According to r2SCAN, Sb3B5N8 in P3m1 (lattice parameters set to Al3B5N8 values) has a DOS within ~0.4 eV of EF of 0.119 states/eV per atom.
At the PBEsol level, Fe2MnNi in P4/mmm (remark: doubtful) shows a DOS within ~0.4 eV of EF of 1.054 states/eV per atom, a spin polarisation of the electronic states near the Fermi level of -17.81 % and a highest spin magnetic moment among all atomic sites of 2.532 μB.
At the r2SCAN level, rhombohedral elemental antimony shows a DOS within ~0.4 eV of EF of 0.130 states/eV per atom.
At the SCAN level, WMnP2 in P-6m2 (at a pressure of 3 GPa) shows a DOS within ~0.4 eV of EF of 0.386 states/eV per atom and a highest spin magnetic moment among all atomic sites of 2.228 μB.
According to r2SCAN, MoTiN2 in P-6 ((0001) biaxial strain, ε = +4.5%) has a DOS within ~0.4 eV of EF of 0.184 states/eV per atom.
According to PBE, ReMo2WS8 in P3m1 (+1% biaxial strain in (0001), no Poisson relaxation) has a DOS within ~0.4 eV of EF of 0.259 states/eV per atom, a spin polarisation of the electronic states near the Fermi level of 17.99 % and a highest spin magnetic moment among all atomic sites of 0.386 μB.
At the r2SCAN level, Ni3PtRu3Ge4 in P3m1 ((0001) biaxial strain, ε = -1.5%) shows a DOS within ~0.4 eV of EF of 0.664 states/eV per atom.
According to PBE, Pb3Si3C4Ge2 in P3m1 (uniaxial strain ε = -1% along [1-100]) has a DOS within ~0.4 eV of EF of 0.178 states/eV per atom.
At the rev-vdW-DF2 level, Sn2CdSe2Te in C2 (ordered C2 structure with 50% unlike-atom pairs) shows a DOS within ~0.4 eV of EF of 0.128 states/eV per atom, a highest Γ-point phonon frequency of the simulation cell of 134.5 cm⁻¹ and an energy relative to the ordered Imm2 structure of -1.250 meV/atom.
According to vdW-DF-cx, Zr2Hf5N7 in C2/m (at a pressure of 3 GPa) has a DOS within ~0.4 eV of EF of 0.293 states/eV per atom.
According to PBE, Ta5NbN6 in Cm (+1% biaxial strain in the (010) plane) has a DOS within ~0.4 eV of EF of 0.119 states/eV per atom, a strain energy Es of 4.497 meV/atom and a direction-averaged in-plane stress σip (positive for tension) of 6.390 GPa.
At the rev-vdW-DF2 level, Mo2WNbS8 in Pmm2 shows a DOS within ~0.4 eV of EF of 0.244 states/eV per atom.